Simulation summary

| Compound | Case | Theory | Remark | ICOHP(I-Si), mean for added I bonded to 1 Si [eV] | ICOBI bond index of the I–Si bonds, averaged over added I with Si coordination number 1 |
|---|---|---|---|---|---|
| (2×1)-reconstructed Si(100) with one H on every dimer atom after H→I exchange of 3.4 per nm² | surface area of 1.18 nm² per cell | r²SCAN+rVV10 | from a provisional projection | -5.39 | 0.94 |